First-principles data

SevenNet-l3i5 (machine-learned potential) run on RuCrV₆ in Cmmm, at 5 GPa finished: volume = 12.9 Å³ per atom
EAM (force field) run on Zr2Co2Au in Immm (remark: doubtful: it relaxed to a cell whose proportions differ from the given one's by over 8%) finished: lowest optical phonon at the zone centre (negative if imaginary) = 19.39 cm⁻¹
evGW@r²SCAN run on TiHfS₃Se in Cm, +5.4% shear strain between [001] and [010] finished: theoretical band gap = 1.22 eV
rMS-RPBEl run on Pt₂VTi₃Si₃ in P3m1 (remark: doubtful: the average over energy may be far from the value at the Fermi level itself, and can even change the other way) finished: density of states within about 0.2 eV of the Fermi level = 0.682 states/eV per atom
GGA-PBEsol run on Cu₂USr₂S₅ in C2/m, +3% uniaxial strain along [001] finished: largest spin moment on one atom = 1.736 μB, energy relative to the unstrained cell = 4.808 meV/atom, uniaxial stress, positive in tension = 2.470 GPa
GGA-PBEsol run on CuFeTi₂ in P4/mmm finished: density of states within about 0.2 eV of the Fermi level = 0.971 states/eV per atom, mean Fermi velocity = 2.390 10⁵ m/s, shear modulus (Hill average) = 50.11 GPa, Young's modulus (Hill average) = 137.1 GPa, elastic constant C11 = 258.3 GPa, elastic constant C12 = 131.5 GPa
PET-OMat-S (machine-learned potential) run on SnCu₅Si in P4/mmm finished: lowest optical phonon at the zone centre (negative if imaginary) = 57.96 cm⁻¹
GGA-PBEsol run on rock salt CdO, +2% biaxial strain in the (001) plane finished: density of states within about 0.2 eV of the Fermi level = 0.172 states/eV per atom, mean Fermi velocity = 2.388 10⁵ m/s, energy relative to the unstrained cell = 5.916 meV/atom, mean in-plane stress, positive in tension = 3.594 GPa